Computed values

| crystal | space group | method | formation energy per atom [eV atom⁻¹] |
|---|---|---|---|
| Ba2B6O9(OH)4 | P21, No. 4 | r2SCAN meta-GGA | -2.44 |